diffusion of the pair of substitutional P and a vacancy on Al sites along the Σ5 (310)[001] symmetric tilt grain boundary in CsCl-type IrAl was studied in DFT (r2SCAN) (remark: not checked against measurements), where its segregation energy from the same defect in bulk IrAl (negative if bound) equals -1.71 eV.